Simulation summary

formula	symmetry	system	functional	remark	average electron effective mass [m₀]	expt.
orthorhombic Pb$_{3}$ZrSn$_{2}$O$_{9}$	Cmmm	-	r2SCAN	-	0.33	-
tetragonal Sr$_{2}$BiTaO$_{6}$	I4/m	-	LDA	-	0.59	-
monoclinic ordered MoS$_{0.25}$Se$_{1.75}$	Pm	+1.5% (001) biaxial strain	PBE+D3(BJ)	doubtful	0.63	-
tetragonal BaSrTi$_{2}$O$_{6}$	P4/mmm	+3.6% (110) biaxial strain	PBEsol	-	0.59	-
Pb2TiHfO6	Pmm2	-3% biaxial strain in the (001) plane	optB88-vdW	doubtful	1.14	-
orthorhombic Ba$_{2}$LaNbO$_{6}$	Pmm2	-	PBEsol	-	1.46	-
tetragonal BaSrZr$_{2}$O$_{6}$	P4/mmm	[001] axis strained uniaxially by +2.4%	TPSS	-	0.51	-
RbAu3Se2	P-3m1	-	PBE	-	0.31	-
rhombohedral Mg$_{2}$TiSnO$_{6}$	R3	(10$\bar{1}$0)-plane biaxial strain: -3.6%, cell clamped out of plane	LDA+U	-	0.74	-
GaAlAsSb	R3m	-	PBE	doubtful: the gap is so narrow that the bands may be inverted	0.05	-
monoclinic Mg$_{3}$Zn$_{5}$S$_{4}$Se$_{4}$	Pm	[010] axis strained uniaxially by -1.5%	PBE+D3	-	0.16	-
alpha-quartz SiO2	P3221	at 16 GPa	PBEsol	-	0.46	SiO2 (amorphous): electron mass 0.5 m_e (film, tunnelling effective mass, thermally grown thin oxide, Fowler-Nordheim tunnelling)
anatase-type SnO$_{2}$	I4$_{1}$/amd	-	PBE	-	0.20	SnO2 (P42/mnm): electron mass 0.3 m_e (density-of-states)
ZrOS	F-43m	-	PBE	-	0.48	-
rhombohedral B$_{2}$NP	R3m	-	LAK	-	0.42	-
Sr2TiSnO6	P4/mmm	-	PBEsol	doubtful	0.64	-